orthorhombic La2InBi5 (Cmmm, No. 65) by BEEF-vdW -> mean density of states in a window of roughly ±0.4 eV centred on EF 0.637 states/eV per atom
hexagonal Mo4GaGeC2 (P-6m2, No. 187), (11-20) facet, film thickness 4.6 Å by DFT (LDA) -> mean density of states in a window of roughly ±0.2 eV centred on EF 0.720 states/eV per atom
Y2Pd2Ga (P4/mbm), neutral Pd vacancy, 30-atom cell by optPBE-vdW -> mean density of states in a window of roughly ±0.4 eV centred on EF 0.627 states/eV per atom
tetragonal ordered RuGe0.5Sn0.5 (P4/mmm, No. 123) by MACE-MPA-0 (machine-learned potential) -> G_VRH 66.53 GPa, Young's modulus E in the Hill approximation 179.7 GPa, elastic stiffness c11 323.8 GPa, elastic stiffness c12 131.1 GPa, elastic stiffness c13 151.8 GPa, elastic stiffness c33 288.8 GPa
trigonal HfTa2Nb3C6 (P3m1, No. 156), neutral missing Ta atom (site 2 of 2), 48-atom simulation cell, with respect to the elemental phases by DFT-HSE06 (remark: doubtful: it includes the strain energy of another functional's geometry) -> formation enthalpy 5.08 eV
monoclinic Mg2Ir3Zn6 (C2/m, No. 12) by r²SCAN+SOC -> mean density of states in a window of roughly ±0.4 eV centred on EF 0.379 states/eV per atom
V2Mo, (110) surface slab, thickness ≈ 11 Å, Nb substituted for the outermost V by BEEF-vdW -> theoretical electronic band gap 0.00 eV
trigonal Nb2VS6 (P-31m, No. 162) by HSE06+D3(BJ) (remark: doubtful: it includes the strain energy of another functional's geometry) -> mixing enthalpy with respect to P-3m1 VS2 and P-3m1 NbS2 -29.57 meV per atom